DFT results

Compound & Functional & Energy from the start [eV] \\
\hline
Si: silicon with 1 Ga added and 3 Si removed, structure 962460 & PBEsol & -0.05 \\